The (100) face of Mo4Sc3 (I4/mmm, no. 139) (4.8 Å film) was studied in HISS, where its DOS near EF (about ±0.2 eV) equals 0.943 states/eV per atom.
The (100) face of B2CRh2Y (I4/mmm, no. 139) (9.4 Å film) was studied in rev-vdW-DF2, where its DOS near EF (about ±0.2 eV) equals 0.311 states/eV per atom.